compound & system & theory & remark & result \\
\hline
a-InGaO (In:Ga = 2:1) & O atom (bonded to 2 In and 1 Ga at 1.93 to 2.16 Å), sample 5, generated by quenching, no defect introduced & LAK on r²SCAN geometries & such values missed their lab check; a learned potential made the glass & quadrupole coupling C_Q of ¹⁷O 4.05 MHz \\
amorphous Ga-Zn oxide (Ga:Zn = 1:2) & O atom (bonded to 2 Ga and 2 Zn; 3.74 Å from the defect) at an O vacancy with one H 4.0 Å away (charge -1; as H on metal; the missing O was bonded to 1 Ga and 2 Zn; the metals nearest to the vacant site are Zn at 1.4 Å, Zn at 1.7 Å, Ga at 2.1 Å, Ga at 3.1 Å and Zn at 3.2 Å) & DFT-r2SCAN & such values missed their lab check; a learned potential made the glass; metals trap two of the electrons, and in HSE06 such forms are almost never as stable as charge +1 & quadrupole coupling C_Q of ¹⁷O -3.83 MHz; field-gradient asymmetry η 0.78 \\
amorphous In-Ga oxide (In:Ga = 1:5) & O atom (bonded to 1 In and 2 Ga; 2.97 Å from the defect) at an O vacancy (charge +2; the missing O was bonded to 1 In and 2 Ga; nearest metals Ga at 2.1 Å, Ga at 2.4 Å, In at 2.5 Å, Ga at 3.6 Å and Ga at 3.6 Å) & DFT-r2SCAN & such values missed their lab check; a learned potential made the glass; includes a lasting rearrangement of the glass; the sign means little, as η is near 1 & quadrupole coupling C_Q of ¹⁷O 5.74 MHz; field-gradient asymmetry η 0.91 \\
a-GaZnO (Ga:Zn = 1:1) & O atom (bonded to 2 Ga and 1 Zn; 1.98 Å from the defect) at an O vacancy holding two H (charge +2; as one H on metal and a hydroxyl; the missing O was bonded to 1 Ga and 2 Zn; nearest metals Ga at 1.7 Å, Zn at 2.1 Å, Zn at 2.1 Å, Zn at 2.9 Å and Zn at 3.8 Å) & DFT-r2SCAN & such values missed their lab check; a learned potential made the glass & quadrupole coupling C_Q of ¹⁷O -3.53 MHz; field-gradient asymmetry η 0.29 \\